First-principles data

NbW2MoS8 [Pmm2], -1% biaxial strain in the (010) plane by PBE+D3(BJ) → lattice constant a 3.159 Å, lattice constant b 11.99 Å, lattice constant c 5.478 Å, density 6.505 g/cm³, mean distance to the nearest neighbour 2.405 Å, shortest distance from S to its first shell of neighbours 2.400 Å
Na₂BaMgPNO₈ [P3], +2.4% uniaxial strain along [11-20] by PBE (remark: doubtful) → hole mass (harmonic mean over directions) 3.566 m_e
Ga2B2N3Sb [Amm2] by PET-OMAD-S (machine-learned potential) (remark: without LO-TO splitting) → highest zone-center phonon 1785 cm⁻¹
Zr5CuPb3 [P63/mcm], -0.5% biaxial strain in the (10-10) plane by PBE → density of states within about 0.4 eV of the Fermi level 0.779 states/eV per atom, energy relative to the unstrained cell 0.717 meV/atom, mean in-plane stress, positive in tension -1.046 GPa